Relaxed structures from a DFT study of NO adsorbed on hydroxylated wurtzite ZnO(0001), with 5.6 bridging OH per nm²

They can include metastable forms and reference structures, such as a clean host or a free molecule. Learned potentials proposed many of the starting structures, and made any amorphous part.

A slab (H12NO55Zn48, net moment 1 μB), relaxed in r2SCAN+rVV10 with the first 54 atoms held:
116
Lattice="11.174 0 0 -5.587 9.677 0 0 0 29" pbc="T T F"
H 0.863 1.576 5
H 6.45 1.576 5
H 0.863 4.802 5
H 6.45 4.801 5
H 0.863 8.027 5
H 6.45 8.027 5
O 0.86 1.577 5.964
O 6.447 1.577 5.964
O 3.672 3.197 5.997
O 9.259 3.197 5.997
O 0.86 4.803 5.964
O 6.447 4.803 5.964
O -1.915 6.423 5.997
O 3.672 6.423 5.997
O 0.86 8.028 5.964
O 6.447 8.029 5.964
O -1.915 9.648 5.997
O 3.672 9.649 5.997
Zn 4.475 1.585 6.592
Zn 10.062 1.585 6.592
Zn 1.898 3.19 6.626
Zn 7.486 3.19 6.626
Zn -1.112 4.81 6.592
Zn 4.475 4.81 6.592
Zn -3.688 6.416 6.626
Zn 1.899 6.416 6.626
Zn -1.112 8.036 6.592
Zn 4.475 8.036 6.592
Zn -3.688 9.642 6.626
Zn 1.898 9.642 6.626
O 4.606 1.587 8.586
O 10.193 1.587 8.586
O 1.752 3.179 8.559
O 7.339 3.179 8.559
O -0.981 4.812 8.586
O 4.606 4.812 8.586
O 1.752 6.405 8.559
O 7.339 6.405 8.559
O -0.981 8.038 8.586
O 4.606 8.038 8.586
O -3.836 9.63 8.559
O 1.752 9.63 8.559
Zn 3.638 3.2 9.166
Zn 9.225 3.2 9.166
Zn -1.949 6.425 9.166
Zn 3.638 6.425 9.166
Zn -1.949 9.651 9.166
Zn 3.638 9.651 9.166
Zn 0.864 1.565 9.272
Zn 6.451 1.565 9.272
Zn 0.864 4.791 9.272
Zn 6.451 4.79 9.272
Zn 0.864 8.016 9.272
Zn 6.451 8.016 9.272
O 3.602 3.167 11.15
O 9.204 3.212 11.136
O -2.01 6.436 11.137
O -1.97 9.622 11.142
O 0.878 1.556 11.247
O 6.439 4.804 11.221
O 3.581 6.412 11.154
O 6.421 8.018 11.218
O 3.595 9.671 11.155
O 6.482 1.602 11.25
O 0.912 4.782 11.256
O 0.906 8.03 11.271
Zn 4.57 1.561 11.695
Zn 10.144 1.602 11.715
Zn -1.016 4.834 11.656
Zn 4.542 4.797 11.71
Zn -1.011 8.014 11.711
Zn 4.527 8.036 11.712
Zn 1.803 3.151 11.922
Zn 7.396 3.238 11.898
Zn 7.335 6.416 11.895
Zn -3.797 9.594 11.863
Zn 1.794 9.67 11.928
Zn 1.788 6.401 11.952
O -0.992 4.916 13.593
O 4.582 1.486 13.656
O 10.143 1.672 13.684
O 4.48 4.76 13.655
O -0.981 7.98 13.679
O 4.438 8.055 13.659
O 7.454 3.336 13.907
O 7.293 6.432 13.878
O -3.773 9.51 13.862
O 7.375 0.077 14.012
O 1.817 3.055 14.003
O 1.756 6.373 14.068
Zn -1.822 3.315 14.339
Zn -2 6.434 14.253
Zn -1.9 9.579 14.291
Zn 9.313 0.038 14.361
Zn 0.777 1.407 14.394
Zn 6.387 1.763 14.391
Zn 3.751 3.111 14.364
Zn 0.767 4.676 14.408
Zn 3.704 6.396 14.369
Zn 0.821 8.076 14.41
Zn 6.251 4.846 14.57
Zn 6.22 7.995 14.557
O 10.956 0.043 15.683
O 5.372 3.08 15.683
O 5.288 6.405 15.713
O -0.516 3.872 15.889
N -1.007 9.327 16.231
H -1.195 5.268 16.323
O -1.658 6.164 16.291
O 0.03 8.555 16.32
H 10.922 0.048 16.644
H 5.285 2.935 16.63
H -0.24 3.275 16.592
H -1.031 6.822 16.628
H 5.205 6.39 16.67
O 4.184 0.164 17.252
